Calculated properties

Task: estimate the LAK on r2SCAN geometries result for an O atom (bonded to 2 In and 1 Ga; to 3 In and 1 Ga without the defect; 2.63 Å from the defect) at an O vacancy holding two H (charge 0; as two H on metals; the missing O was bonded to 2 In, 1 Ga and 1 Zn; nearest metals In at 2.0 Å, Ga at 2.3 Å, In at 2.5 Å, Zn at 2.5 Å and Zn at 3.4 Å) in a-InGaZnO<sub>4</sub> at a low density of 4.75 g/cm³ (remark: such values missed their lab check; a learned potential made the glass).
Answer: ¹⁷O quadrupole coupling C_Q (eQV_zz/h) 4.88 MHz